First-principles data

[DFT-r2SCAN] Cu2Sb-type MnAlGe, Ni on the Al site, substitution level 1/8: cell length a = 3.824 Å, cell parameter along the c axis = 5.997 Å, doped-site bond distance d_avg, averaged over the 9 nearest neighbours = 2.594 Å, relative change in mean atomic volume = -1.456 %